Calculated properties

Within r2SCAN, ZnAs2O4 (zinc metaarsenite) (space group P42/mbc) is found to have a Zn root mean square displacement (1D RMSD) at 298 K of 0.104 angstrom, an As root mean square displacement (1D RMSD) at 298 K of 0.095 angstrom and an O root mean square displacement (1D RMSD) at 298 K of 0.111 angstrom. Within r2SCAN+rVV10, In2ZnTeS3 (space group P2/m) (temperature: 300 K) is found to have a cubic anharmonic force as a percentage of the harmonic force at classical thermal displacements of 20, a percent 4-phonon contribution to τ⁻¹ of heat-carrying phonons of 9 and a coherence contribution to lattice thermal conductivity in percent of 3. Electron carriers in DyLiS2 (space group R-3m) was studied in r2SCAN+SOC, where its peak relaxation-time-normalized power factor at 300 K equals 11 ×10¹⁰ W/(m K² s), its peak relaxation-time-normalized power factor at 600 K equals 31 ×10¹⁰ W/(m K² s) and its peak relaxation-time-normalized power factor at 900 K equals 56 ×10¹⁰ W/(m K² s). Within r2SCAN+U, MoInOF2 (space group P4/mmm) (remark: has imaginary modes; without LO-TO splitting) is found to have an ω_max(Γ) of 497 cm⁻¹. Within r2SCAN, ordered Mg0.5Zn0.5O (space group P3m1) (remark: signs depend on the cell's orientation) is found to have an optical-phonon contribution to the Pockels tensor element r33 of -1.79 pm/V, an optical-phonon contribution to the Pockels tensor element r51 of 0.53 pm/V, an optical-phonon contribution to the Pockels tensor element r13 of 0.33 pm/V and an optical-phonon contribution to the Pockels tensor element r22 of 0.22 pm/V. Electron carriers in AuSrBaN (space group Cmcm) was studied in HSE06+SOC, where its thermopower at 600 K for a doping level of 1e+18 cm⁻³ equals 54 μV K⁻¹, its thermopower at 600 K for a doping level of 1e+19 cm⁻³ equals -35 μV K⁻¹, its thermopower at 600 K for a doping level of 1e+20 cm⁻³ equals -160 μV K⁻¹ and its thermopower at 600 K for a doping level of 1e+21 cm⁻³ equals -42 μV K⁻¹. Al2Au2Th (space group P4/nmm) was studied in r2SCAN, where its temperature coefficient of resistance (TCR) at 300 K equals 0.35 % per K, its electrical resistivity at 77 K equals 3.7 uOhm cm, its 8 nm wire resistivity at 300 K along the best of three axes equals 32 uOhm cm, its current-weighted electron mean free path at 300 K equals 8.8 nm, its transport relaxation time τtr (Drude model, 300 K) equals 12 fs and its electron thermal conductivity ke at 300 K (WF law) equals 38 W/m·K. Electron carriers in Ca2Nb2O7 (calcium pyroniobate) (space group Fd-3m) was studied in r2SCAN+SOC, where its peak relaxation-time-normalized power factor at 300 K equals 6.4 ×10¹⁰ W/(m K² s), its peak relaxation-time-normalized power factor at 600 K equals 19 ×10¹⁰ W/(m K² s) and its peak relaxation-time-normalized power factor at 900 K equals 29 ×10¹⁰ W/(m K² s). P-type conduction in Cd4TeSe2S (space group I-42m) was studied in r2SCAN+SOC (remark: The undoped crystal's own electrons and holes change the coefficient by 10 μV/K or more up to 10¹⁸ per cm³ at 900 K, and the second set's often at heavier doping and lower temperature too. Those values hang on the gap, and on giving electrons and holes the same relaxation time. r2SCAN usually makes a gap too narrow. HSE06 gives these bands a gap of 1.43 eV), where its thermopower at 300 K for a doping level of 1e+18 cm⁻³ equals 479 μV K⁻¹, its thermopower at 300 K for a doping level of 1e+19 cm⁻³ equals 292 μV K⁻¹, its thermopower at 300 K for a doping level of 1e+20 cm⁻³ equals 141 μV K⁻¹ and its thermopower at 300 K for a doping level of 1e+21 cm⁻³ equals 46 μV K⁻¹. Within r2SCAN, UPr3O6Cl3 (space group P63/m) (temperature: 600 K) is found to have a 50% thermal conductivity accumulation frequency of 48 cm⁻¹ and a 90% thermal conductivity accumulation frequency of 420 cm⁻¹. Within r2SCAN, V2O5 (space group Cc) is found to have a wavenumber of the highest-lying longitudinal polar phonon of 1082 cm⁻¹. Within r2SCAN, Ga2Li2GeS6 (space group Fdd2) (temperature: 300 K) is found to have a 50% quantile of the κL-weighted phonon frequency distribution for a 100 nm grain size of 45 cm⁻¹ and a 90% quantile of the κL-weighted phonon frequency distribution for a 100 nm grain size of 110 cm⁻¹. Within r2SCAN+U, Sm2CoS2O14Te2 (space group P-1) is found to have a root-mean-square displacement of tellurium atoms along a at 298 K of 0.081 angstrom, a root mean square displacement (RMSD) of Te along the crystallographic b axis at 298 K of 0.093 angstrom, a r.m.s. amplitude of thermal vibration of Te along the c-axis at T = 298 K of 0.086 angstrom, a root-mean-square displacement of sulfur atoms along a at 298 K of 0.099 angstrom, a root mean square displacement (RMSD) of S along the crystallographic b axis at 298 K of 0.087 angstrom and a r.m.s. amplitude of thermal vibration of S along the c-axis at T = 298 K of 0.083 angstrom. Within r2SCAN and r2SCAN+rVV10, BeCd4Te5 (space group I-4) is found to have a highest linear electro-optical (Pockels) coefficient of 5.05 pm/V, a largest product of the cubed refractive index and the Pockels coefficient of 103 pm/V and a maximum electro-optic figure of merit n³r/ε (ε along the field) of 9.94 pm/V. CdC2O2N2H6I2 (space group P-1) was studied in HSE06, where its optical dielectric constant equals 3.09, its refractive index n equals 1.76, its optical anisotropy Δn equals 0.120, its reflectivity below the band gap equals 0.076 and its electronic polarizability αe equals 22.1 Å³ per formula unit. HgBaS2 (space group Pmc21) was studied in r2SCAN+rVV10 and r2SCAN, where its Raman shift of the strongest line equals 310 cm⁻¹, its area % of the strongest Raman peak equals 32, its scattering efficiency of the strongest Raman line equals 2700 ×10⁻⁹ per cm per sr, its total Raman scattering efficiency equals 8400 ×10⁻⁹ per cm per sr and its ⟨ε∞⟩ equals 6.12. Within r2SCAN, TaSr2Na3O6 (space group C2/m) (temperature: 600 K) is found to have an a-axis lattice thermal conductivity of a single 100 nm grain of 2.2 W/m·K, a lattice thermal conductivity along the b axis within a single 100 nm grain of 1.8 W/m·K and a lattice contribution to the thermal conductivity along c within one grain of size 100 nm of 1.6 W/m·K. Ga4MnZnS8 (space group C2) was studied in r2SCAN, where its phonon cut-off frequency ν_max equals 385 cm⁻¹, its highest zone-centre LO frequency equals 385 cm⁻¹, its ⟨ωph⟩ equals 226 cm⁻¹, its Debye temperature from the mean lattice vibrational frequency equals 433 K, its maximum phonon gap equals 35 cm⁻¹ and its vibrational energy at 0 K equals 41.9 meV atom⁻¹. Within r2SCAN+rVV10, MnKSb (space group P4/nmm) is found to have a F_vib(50 K) of 22 meV atom⁻¹, a F_vib(100 K) of 17 meV atom⁻¹, a F_vib(200 K) of -8 meV atom⁻¹, a F_vib(298 K) of -45 meV atom⁻¹, a F_vib(600 K) of -200 meV atom⁻¹ and a F_vib(1000 K) of -466 meV atom⁻¹. orthorhombic barium metaniobate (space group C2221) was studied in r2SCAN, where its constant-volume specific heat capacity at 298 K equals 0.415 kJ/(kg K). Within r2SCAN+SOC, GeO (space group Pmn21) is found to have an undoped thermopower S at 600 K with relaxation time inversely proportional to the DOS of 194 μV K⁻¹ and an undoped thermopower S at 900 K with relaxation time inversely proportional to the DOS of 128 μV K⁻¹. Within r2SCAN, CdCuDy (space group P-62m) is found to have an unscreened plasma energy ħω_pl of 4.3 eV, a root-mean-square Fermi velocity of 0.53 ×10⁶ m/s, a logarithmic moment ωln of the Eliashberg function of 10 meV, an Allen–Dynes root-mean-square phonon frequency ω2 of 12 meV, an electron-phonon coupling constant λ times mean square phonon energy of 48 meV² and a phonon energy at which the cumulative electron-phonon coupling λ(ω) reaches half its total of 10 meV. Zr3Rb2OF12 (space group R-3m) was studied in r2SCAN, where its average on-site IFC (Rb) equals 43 N/m, its average on-site IFC (Zr) equals 424 N/m, its average on-site IFC (O) equals 268 N/m and its average on-site IFC (F) equals 122 N/m. Within r2SCAN, RuAg3Ca2O6 (space group C2/m) (temperature: 300 K) is found to have a κL of 6.8 W/m·K, a lattice thermal conductivity κl in the absence of isotopic disorder of 6.9 W/m·K, a phonon thermal conductivity for a grain size of 100 nm of 4.8 W/m·K, a thermal diffusivity α (lattice only) of 3.0 mm²/s, a volumetric specific heat at constant volume of 2.26 MJ/(m³ K) and a heat-capacity-weighted mean anharmonic linewidth relative to frequency (%) of 2.3. Holes in Cu2CdSiSeS3 (space group Cm) was studied in r2SCAN+SOC (remark: The undoped crystal's own electrons and holes change the coefficient by 10 μV/K or more up to 10¹⁸ per cm³ at 900 K, and the second set's often at heavier doping and lower temperature too. Those values hang on the gap, and on giving electrons and holes the same relaxation time. r2SCAN usually makes a gap too narrow. HSE06 gives these bands a gap of 2.08 eV), where its peak relaxation-time-normalized power factor at 300 K equals 29 ×10¹⁰ W/(m K² s), its peak relaxation-time-normalized power factor at 600 K equals 64 ×10¹⁰ W/(m K² s) and its peak relaxation-time-normalized power factor at 900 K equals 81 ×10¹⁰ W/(m K² s). Sr2NiN2 (space group I4/mmm) was studied in r2SCAN and HSE06, where its frequency of the most intense IR-active phonon equals 737 cm⁻¹, its IIR of the strongest band equals 1818 km/mol, its sum of infrared (IR) band intensities equals 3595 km/mol and its wavenumber of the highest-lying longitudinal polar phonon equals 836 cm⁻¹. Electron carriers in Cu2CaP2 (space group I4/mmm) was studied in r2SCAN+SOC (remark: The undoped crystal's own electrons and holes change the coefficient by 10 μV/K or more up to 10²¹ per cm³ at 300 K, up to 10²¹ at 600 K and up to 10²¹ at 900 K, and the second set's often at heavier doping and lower temperature too. Those values hang on the overlap, and on giving electrons and holes the same relaxation time. r2SCAN can close a real gap), where its thermopower at 600 K for a doping level of 1e+18 cm⁻³ equals -19 μV K⁻¹, its thermopower at 600 K for a doping level of 1e+19 cm⁻³ equals -19 μV K⁻¹, its thermopower at 600 K for a doping level of 1e+20 cm⁻³ equals -20 μV K⁻¹ and its thermopower at 600 K for a doping level of 1e+21 cm⁻³ equals -31 μV K⁻¹. HoP5 (space group P21/m) was studied in HSE06, where its optical dielectric constant equals 10.6, its refractive index n equals 3.26, its optical anisotropy Δn equals 0.176, its reflectivity below the band gap equals 0.281 and its electronic polarizability αe equals 22.0 Å³ per formula unit. Within r2SCAN+rVV10, Sn2Cd2AsP3 (space group C2) is found to have a F_vib(50 K) of 34 meV atom⁻¹, a F_vib(100 K) of 29 meV atom⁻¹, a F_vib(200 K) of 8 meV atom⁻¹, a F_vib(298 K) of -22 meV atom⁻¹, a F_vib(600 K) of -159 meV atom⁻¹ and a F_vib(1000 K) of -399 meV atom⁻¹. SrCrP2O7 (space group P21/c) (at 300 K) was studied in r2SCAN+U, where its 50% thermal conductivity accumulation frequency equals 56 cm⁻¹ and its 90% thermal conductivity accumulation frequency equals 173 cm⁻¹. Within r2SCAN+rVV10, Ba6Te3Se2S (space group C2/m) is found to have a phonon cut-off frequency ν_max of 192 cm⁻¹, a highest zone-centre LO frequency of 192 cm⁻¹, a ⟨ωph⟩ of 94 cm⁻¹, a Debye temperature from the mean lattice vibrational frequency of 181 K, a maximum phonon gap of 0 cm⁻¹ and a vibrational energy at 0 K of 17.6 meV atom⁻¹. Within r2SCAN, NaYP2O7 (sodium yttrium pyrophosphate) (space group P21) is found to have an average on-site IFC (Na) of 40 N/m, an average on-site IFC (Y) of 246 N/m, an average on-site IFC (P) of 1037 N/m and an average on-site IFC (O) of 358 N/m.